{"formula": "rock-salt NbC", "case": "at 2.5 GPa", "expt.": "NbC (NaCl type, Fm-3m) at ambient pressure: Debye temperature = 637 K (298 K, diffraction, X-ray Debye-Waller factors)", "xc": "PET-OMAD-S (machine-learned potential)", "longitudinal speed of sound in a polycrystal [km/s]": 7.596, "transverse speed of sound in a polycrystal [km/s]": 4.162, "elastic Debye temperature [K]": 622.5}
{"formula": "Al2SbP", "sg": "P-4m2", "xc": "WC", "volume [Å³/atom]": 24.8}
{"formula": "tetragonal TiSiC2", "sg": "P-4m2, tetragonal", "case": "-2% biaxial strain in the (110) plane", "xc": "DFT-PBE", "volume [Å³/atom]": 11.6}
{"formula": "tetragonal Ta3Ru2Ti", "sg": "P4/mmm, tetragonal", "xc": "DFT (LDA)", "density of states within about 0.2 eV of the Fermi level [states/eV per atom]": 0.720}
{"formula": "trigonal NbTa2C3", "sg": "P-3m1, trigonal", "xc": "DFT (LDA)", "calculated band gap [eV]": 0.00}
{"formula": "zinc-blende GaSb", "xc": "DFT-PBEsol", "volume [Å³/atom]": 28.6}
{"formula": "CuAu-ordered GaAlN2", "xc": "GW (G0W0@PBE)", "calculated smallest direct gap [eV]": 4.310}
{"formula": "W2NbC3", "sg": "P-6m2", "xc": "DFT-PBEsol", "formation energy [eV/atom]": -0.24}
{"formula": "O3-NaScO2", "sg": "R-3m, rhombohedral", "xc": "DFT-PBEsol", "calculated smallest direct gap [eV]": 4.675}
{"formula": "orthorhombic WZrTi2N2", "sg": "Amm2, orthorhombic", "xc": "DFT-r2SCAN", "volume [Å³/atom]": 13.1}
{"formula": "hexagonal Au2CuIn", "sg": "P-6m2, hexagonal", "xc": "DFT-r2SCAN", "density of states within about 0.2 eV of the Fermi level [states/eV per atom]": 0.268, "Drude plasma energy (mean over directions) [eV]": 6.797, "Drude plasma energy (in the basal plane) [eV]": 6.595, "Drude plasma energy (along c) [eV]": 7.185, "resistivity times mean free path, ρλ (mean over directions) [10⁻¹⁶ Ω m²]": 12.21, "resistivity times mean free path, ρλ (in the basal plane) [10⁻¹⁶ Ω m²]": 12.14}
{"formula": "Ga2AlNAs2", "sg": "I-4m2", "xc": "DFT-PBEsol", "elastic constant C44 [GPa]": 54.90, "Poisson's ratio (Hill average)": 0.281, "Vickers hardness (empirical estimate) [GPa]": 7.026, "longitudinal speed of sound in a polycrystal [km/s]": 5.543, "transverse speed of sound in a polycrystal [km/s]": 3.061, "elastic Debye temperature [K]": 384.6}